Calculated properties

formula  space group  functional  result
PbCaAgNaCl6  R3  LDA  formation energy -1.8 eV/atom
Sn2InPtBa  Imm2  vdW-DF3-opt1  volume 27 Å³/atom